First-principles data

amorphous InGaZnO4, O atom (bonded to 1 In, 1 Ga and 2 Zn; to 1 In, 1 Ga and 1 Zn without the defect; 3.35 Å from the defect) at interstitial H (charge -1; as a hydroxyl; nearest metals Zn at 2.4 Å, In at 2.6 Å, In at 2.6 Å, Zn at 2.8 Å and In at 3.2 Å) / HSE06 on r2SCAN geometries (remark: such values missed their lab check; a learned potential made the glass; it may ionize in a larger cell; metals trap two of the electrons, and in HSE06 such forms are almost never as stable as charge +1; includes a lasting rearrangement of the glass) / ¹⁷O quadrupole coupling C_Q (eQV_zz/h) 2.04 MHz